First-principles data

crystal & case & functional & remark & result \\
\hline
substitutional palladium on an tantalum site in a-Ta75Si25 & mean across local environments, one per site & RPBE on r²SCAN geometries & not checked against measurements; a learned potential made the glass; sites were chosen for an easy hop of the host's atom & impurity–vacancy binding energy with a neighboring V_Ta (positive values mean attraction) 0.20 eV; barrier to jump into a neighbouring Ta vacancy 0.64 eV; activation energy of the vacancy hop relative to that of Ta itself (difference in barriers minus vacancy binding) -0.01 eV \\
substitutional indium on an tantalum site in a-Ta50C25N25 & mean across local environments, one per site & RPBE on r²SCAN geometries & not checked against measurements; a learned potential made the glass; only 1 site gave a value; sites were chosen for an easy hop of the host's atom & impurity–vacancy binding energy with a neighboring V_Ta (positive values mean attraction) 0.60 eV; barrier to jump into a neighbouring Ta vacancy 0.06 eV; activation energy of the vacancy hop relative to that of Ta itself (difference in barriers minus vacancy binding) -2.15 eV \\
substitutional silicon on an tantalum site in a-Ta50N32O18 & mean across local environments, one per site & PBEsol on r²SCAN geometries & not checked against measurements; a learned potential made the glass; some hops don't start from their lowest state; some hops differ from the host atom's; only 2 sites gave a value; sites were chosen for an easy hop of the host's atom & impurity–vacancy binding energy with a neighboring V_Ta (positive values mean attraction) 0.19 eV; activation energy of the vacancy hop relative to that of Ta itself (difference in barriers minus vacancy binding) -0.97 eV \\
substitutional lanthanum on an tantalum site in a-TaB2 & mean across local environments, one per site & r2SCAN & not checked against measurements; a learned potential made the glass; some hops differ from the host atom's; only 2 sites gave a value; sites were chosen for an easy hop of the host's atom & impurity–vacancy binding energy with a neighboring V_Ta (positive values mean attraction) 0.68 eV \\
substitutional vanadium on an tantalum site in a-Ta50C25N25 & mean across local environments, one per site & PBEsol on r²SCAN geometries & not checked against measurements; a learned potential made the glass; sites were chosen for an easy hop of the host's atom & impurity–vacancy binding energy with a neighboring V_Ta (positive values mean attraction) -0.29 eV; barrier to jump into a neighbouring Ta vacancy 1.06 eV; activation energy of the vacancy hop relative to that of Ta itself (difference in barriers minus vacancy binding) 0.03 eV \\
substitutional rhenium on an tantalum site in a-Ta50C25N25 & mean across local environments, one per site & PBEsol on r²SCAN geometries & not checked against measurements; a learned potential made the glass; sites were chosen for an easy hop of the host's atom & impurity–vacancy binding energy with a neighboring V_Ta (positive values mean attraction) -0.25 eV; barrier to jump into a neighbouring Ta vacancy 1.54 eV; activation energy of the vacancy hop relative to that of Ta itself (difference in barriers minus vacancy binding) 0.46 eV \\
substitutional lanthanum on an tantalum site in a-TaC & mean across local environments, one per site & RPBE on r²SCAN geometries & not checked against measurements; a learned potential made the glass; sites were chosen for an easy hop of the host's atom & impurity–vacancy binding energy with a neighboring V_Ta (positive values mean attraction) 1.82 eV \\